Calculated properties

We ran hybrid DFT (HSE06) on P21/c monoclinic ZrO2 with cation-site La (6.25%) and anion-site H (3.12%) (stress-free, one quasi-random Zr30La2O62H2 cell) (remark: not checked against measurements) and found that its mean optical permittivity is 4.51.
We ran r²SCAN+rVV10 on one Rh atom on free-standing monolayer 1H-MoSe2 with two neighbouring empty Se columns (where it lands) (remark: this method missed its lab check) and found that its distance from the sheet's mid-plane is 1.28 Å.